Formula  System  Method  Remark  ΔE‡, largest minimum-to-saddle rise [eV]  Transition state energy ETS referenced to the non-interacting reactants [eV]  Reverse energy barrier, maximum climb from a local minimum to a saddle point [eV]
α-cristobalite SiO2(101) with 4.9 single silanols per nm²  reaction O-WCl5* + NH3 → O-WCl4(NH2)* + HCl (co-reactant's ligand exchange; following O-H* + WCl6 → O-WCl5* + HCl; the grafted W is bonded to one O of the surface), 1.63 nm² cell  RPBE//r2SCAN+rVV10  r2SCAN+rVV10 missed its lab check on barriers  1.20  0.83  0.75